ordered ZnS₀.₅Se₀.₅ in R3m, #160 by DFT-PBEsol -> ρ_calc 4.827 g/cm3, mean NN distance 2.350 angstrom, a 3.888 angstrom, c-axis length 19.06 angstrom, average of the 4 shortest interatomic distances from the Zn site 2.383 angstrom